{"formula": "(2×1)-reconstructed Si0.5Ge0.5(100) with each dimer atom capped by a single H", "case": "Al atom (in C4H10Al; bonded to 2 C, and to Ge of the surface) of reacted AlEt3 (split into C4H10Al (on Ge) and C2H5 (on Si)), coverage 0.82 per nm²", "xc": "PBEsol ΔSCF on r2SCAN+rVV10 geometries", "remark": "its lab check passed, but had no case like this; one random arrangement of the alloy; its calibration, in a metal, may not carry over; other products may be lower", "Al 2p3/2 binding energy (referenced to the vacuum level of the adsorbate-free surface, calibrated to one measured line) [eV]": 77.84}
{"formula": "pristine (100) surface of TiN", "case": "reaction BuCN → C5H8N* + H* (by C-H scission, with the H going to the surface's N; BuCN = pentanenitrile), 1.16 nm² cell", "xc": "r2SCAN+rVV10", "remark": "not checked against measurements", "reaction energy from the separated reactants to the adsorbed products [eV]": -0.49}
{"formula": "dissociative electron ionisation of isolated Si3Cl8 (products: Si(SiCl3)Cl2, SiCl3⁺, 2 e⁻)", "case": "parent molecule: octachlorotrisilane", "xc": "PBE0-D3(BJ)//ωB97X-D3(BJ)", "remark": "not checked against measurements", "0 K thermochemical limit for the reaction [eV]": 11.05}
{"formula": "SiH3SiHSiH3* on TiSi2(131) (C54 phase, Si/Ti termination, cell with a < b < c)", "xc": "r2SCAN+rVV10//rev-vdW-DF2", "remark": "the same calculation in rev-vdW-DF2 missed its lab check", "energy of formation from SiH4(g) and H2(g) [eV]": -2.60}
{"formula": "Cl on O's site in amorphous In-Ga-Zn oxide (In:Ga:Zn = 4:1:1)", "case": "mean over sites", "xc": "HISS", "remark": "a learned potential made the glass; not checked against measurements; the sites that gave a value needn't be typical", "reaction energy ΔE for V_O (charge +2) + ½Cl2 → filled site (charge +1) with E_F at the conduction band minimum (negative if favourable) [eV]": -1.55}
{"formula": "InGaZnO4 (amorphous, low density, 5.53 g/cm³)", "case": "In atom (with a share of the trapped electrons; neighbours O at 2.09, 2.11, 2.23 and 2.39 Å; nearest metal In at 2.87 Å; 3.2 Å from the defect) at interstitial H (charge -1; as a hydroxyl; nearest metals Ga at 2.3 Å, Zn at 2.6 Å, In at 2.8 Å, In at 2.8 Å and Zn at 2.9 Å)", "xc": "r2SCAN ΔSCF", "remark": "not checked against measurements; a learned potential made the glass; it may ionize in a larger cell; metals trap two of the electrons, and in HSE06 such forms are almost never as stable as charge +1; includes a lasting rearrangement of the glass; without the cell's charged background, about 0.2 eV higher per unit of positive charge", "ΔBE(In 3d) relative to the In mean in the defect-free film [eV]": -0.56}
{"formula": "amorphous In-Ga-Zn oxide (In:Ga:Zn = 1:2:1)", "case": "O atom (bonded to 2 In and 1 Ga; to 2 In and 2 Ga without the defect; 2.67 Å from the defect) at interstitial H (charge -1; as H on metal; nearest metals Ga at 1.6 Å, Zn at 2.1 Å, Ga at 2.7 Å, Ga at 3.1 Å and Ga at 3.2 Å)", "xc": "HSE06 on r2SCAN geometries", "remark": "such values missed their lab check; a learned potential made the glass; usually not the lowest form at this charge; includes a lasting rearrangement of the glass; the sign means little, as η is near 1", "¹⁷O NMR quadrupolar coupling parameter C_Q [MHz]": -2.99}
{"formula": "reaction Hf(NH2)2(g) + e⁻ → Hf(NH2)(g) + NH2⁻(g)", "xc": "CCSD(T)//ωB97X-D3(BJ)", "remark": "not checked against measurements; the spin-orbit correction may lower a closed shell slightly too much", "0 K thermochemical limit for the reaction [eV]": 3.75}